Computed values

Calculations on aqueous [CaBr(H2O)6]⁺ (capped octahedral, singlet) with B3LYP-D4/C-PCM with no outer waters yield a bond distance R(Ca–Br) of 3.067 angstrom, a shortest bond distance between calcium and an aqua ligand of 2.402 angstrom and a maximum Ca–O distance to coordinated water of 2.426 angstrom.